DFT results

At the r²SCAN level, a Cu-on-Ni substitution (Cu_Ni) in rhombohedral IrNi [R-3m] (1 in 16) shows a density of states within about 0.4 eV of the Fermi level of 1.323 states/eV per atom.
According to r²SCAN, Cr substituting for Ru in RuO2 [Pa-3] (1 in 8) (remark: doubtful) has a density of states within about 0.4 eV of the Fermi level of 0.449 states/eV per atom and a net spin moment of the cell of 2.987 μB.
According to DFT-LDA, a Ta-on-Nb substitution (Ta_Nb) in 3R-NbSe2 (25% Ta) (remark: doubtful: the cells may differ in a second way, such as a distortion that only some of them made, so their differences needn't come from the stated change) has a density of states within about 0.4 eV of the Fermi level of 0.696 states/eV per atom.
According to r2SCAN+SOC, a Se-on-P substitution (Se_P) in orthorhombic CuPS [Pnma] (1 in 8) has a density of states within about 0.4 eV of the Fermi level of 0.157 states/eV per atom.
At the GGA-PBEsol level, tetragonal Hf2MoSi2 [P4/mbm] shows a density of states within about 0.4 eV of the Fermi level of 0.359 states/eV per atom, a shear modulus (Hill average) of 120.4 GPa, a Young's modulus (Hill average) of 296.6 GPa, an elastic constant C11 of 338.3 GPa, an elastic constant C12 of 130.3 GPa and an elastic constant C13 of 113.8 GPa.
Measurements on Fe3Sn (P63/mmc) find an ordered moment of 2.27 μB (D0_19, for Fe, 77 K). According to HISS, hexagonal Fe3Sn (remark: doubtful: the cells may be in different spin or electronic states, so their differences needn't come from the stated change) has a density of states within about 0.4 eV of the Fermi level of 0.317 states/eV per atom, a spin polarisation near the Fermi level of -34.27 % and a largest spin moment on one atom of 3.080 μB.
According to HISS, a neutral vacant vanadium site (Va_V) (site 1 of 7) in orthorhombic V13Pd3 [Amm2] (32-atom cell) has a density of states within about 0.4 eV of the Fermi level of 0.732 states/eV per atom.
At the rev-vdW-DF2 level, a neutral native Si interstitial (Si_i) in tetragonal Mg2LaSi2 [P4/mmm] (40-atom cell) shows a density of states within about 0.4 eV of the Fermi level of 0.351 states/eV per atom.